Calculated properties

amorphous MgSiO3, reaction Mg-O + H2 → Mg-H + H-O of one molecule with one Mg-O bond, at one 2.21 Å bond picked as typical, with the attacked Mg bonded to 5 O, and the leaving O to 2 Si and 1 Mg at angles of 90° and 120° to the bond | r²SCAN on r²SCAN+rVV10 geometries (remark: barely checked against measurements; a learned potential made the glass; other bonds change too; probably about 0.2 eV too low, to judge by coupled cluster on molecules; the search is unsure in glasses with a metal; the highest of 2 saddles) | transition-state energy (relative to the free gas and the empty glass): 2.73 eV | activation barrier (from the molecule's lowest state beside the bond): 2.68 eV
non-crystalline Si₄O₅N₂, reaction Si-N + HBr → Si-Br + H-N of one molecule with one Si-N bond, attack on the Si of an SiN4 unit at one 1.62 Å bond chosen for a low saddle point, leaving N shared by 2 Si with a bridging angle of 142° | rev-vdW-DF2 on r²SCAN+rVV10 geometries (remark: barely checked against measurements; a learned potential made the glass; probably about 0.2 eV too low, to judge by coupled cluster on molecules; the highest of 2 saddles; the attacked bond doesn't fully break) | transition-state energy (relative to the free gas and the empty glass): -0.17 eV | activation barrier (from the molecule's lowest state beside the bond): 0.22 eV
non-crystalline MgAl₂O₄, reaction Al-O + HF → Al-F + H-O of one molecule with one Al-O bond, for cleavage of an individual 1.76 Å Al–O bond chosen for a low-lying transition state, target Al bearing 4 O, departing O shared by 2 Al and 1 Mg at 109° and 151° to that bond | rev-vdW-DF2 on r²SCAN+rVV10 geometries (remark: barely checked against measurements; a learned potential made the glass; other bonds change too; probably about 0.2 eV too low, to judge by coupled cluster on molecules; the search is unsure in glasses with a metal; the attacked bond doesn't fully break; a higher saddle may lie on the way) | transition-state energy (relative to the free gas and the empty glass): -0.35 eV
GaN(101̄0) with all top-layer Ga and N atoms singly terminated by NH₂ and H, respectively, etch step *NH + HBr(g) → Br (held as an anion, near the surface but with no covalent bond to it) + *NH-H (HBr splitting its H-Br bond), 0.99 nm² surface cell | r²SCAN+rVV10 (remark: not checked against measurements; a barrierless path may exist; a higher saddle may lie on the way; a lower path may exist; the saddle covers only a later part of the step; the saddle may be that of another motion) | transition-state energy (relative to the separated reactants): 0.55 eV | overall barrier (largest rise from any state to a later one): 2.23 eV
non-crystalline Si₂N₂O, reaction Si-N + HCl → Si-Cl + H-N of one molecule with one Si-N bond, one representative bond, length 1.76 Å, reacting Si center with 1 O and 3 N neighbors, departing N with 3 Si at 134° and 139° relative to the bond | PBE0-D3(BJ) on r²SCAN+rVV10 geometries (remark: barely checked against measurements; a learned potential made the glass; probably about 0.2 eV too low, to judge by coupled cluster on molecules) | transition-state energy (relative to the free gas and the empty glass): 2.80 eV | activation barrier (from the molecule's lowest state beside the bond): 0.60 eV
β-Si3N4(0001) with 6.0 NH2 and 6.0 NH per nm², etch step (*N)2(*NH)Si(OCH3) + HCl(g) → (*N)2(*NH)SiCl + CH3OH(g) (HCl replacing OCH3), 1.50 nm² cell | HSE06-D3(BJ)//r²SCAN+rVV10 (remark: r2SCAN+rVV10 missed its lab check on barriers; a higher saddle may lie on the way; the saddle may be that of another motion) | transition-state energy (relative to the separated reactants): 1.30 eV | reverse barrier (from the adsorbed products): 1.67 eV
amorphous LaAlO3, reaction Al-O + NH3 → Al-NH2 + H-O of one molecule with one Al-O bond, at one 1.81 Å bond picked as typical, with the attacked Al bonded to 4 O, and the leaving O to 2 Al and 2 La at angles of 94°, 97° and 158° to the bond | PBE0-D3(BJ) on r²SCAN+rVV10 geometries (remark: barely checked against measurements; a learned potential made the glass; other bonds change too; probably about 0.2 eV too low, to judge by coupled cluster on molecules; the search is unsure in glasses with a metal; the attacked bond doesn't fully break) | transition-state energy (relative to the free gas and the empty glass): 1.89 eV